First-principles data

| formula | symmetry | method | volume [Å³/atom] |
|---|---|---|---|
| Ni3RhAs4Se4 | P1 | r2SCAN meta-GGA | 17.1 |
| NaAuIn3Sn | Cmcm | r2SCAN meta-GGA | 24.8 |
| AgCuSiS3 | Cc | HSE06 hybrid DFT | 19.6 |
| Hf2Zr2C2O2N | R-3m | r2SCAN meta-GGA | 12.1 |
| W2Se3S | Cm | r2SCAN meta-GGA | 21.2 |
| NiCu7Al6 | R-3m | r2SCAN meta-GGA | 12.5 |
| calcium phosphide (Ca3P2) | R-3c | r2SCAN meta-GGA | 29.0 |
| Hf3Zr3Os4Hg3 | I4mm | r2SCAN meta-GGA | 18.9 |
| ScHf2InN | P4/mmm | r2SCAN meta-GGA | 17.6 |
| Cs2Li3CuTe3 | C2/m | HSE06+D3 | 27.0 |
| Ti12Al4C9 | C2/m | r2SCAN meta-GGA | 11.9 |
| chalcopyrite zinc tin nitride | I-42d | r2SCAN+rVV10 | 13.4 |